DFT results

Task: estimate the rev-vdW-DF2 result for the surface reaction CH3NH_ads → CH3N_ads + H_ads on single-crystal Mo(111) (remark: this method missed its lab check).
Answer: Ea from the adsorbed reactant 0.96 eV

Task: estimate the optB88-vdW//rev-vdW-DF2 result for the reaction cyclo[C(C(C)2)CHCHC(CH2)CHCH]* → cyclo[C(CC)CHCHC(CH2)CHCH]* + C* on Ru(0001) (remark: the same calculation in rev-vdW-DF2 missed its lab check).
Answer: Ea from the adsorbed reactant 1.03 eV

Task: estimate the r2SCAN+rVV10//rev-vdW-DF2 result for the reaction Rh(cod)(Cp)* → Rh(cyclo[CCHCHCHCH])(cod)* + H* on Rh(111) (cod: 1,5-cyclooctadiene) (remark: the same calculation in rev-vdW-DF2 missed its lab check; the slab's lower magnetic state isn't used).
Answer: Ea from the adsorbed reactant 0.53 eV and TS energy vs. gas-phase reactant -1.40 eV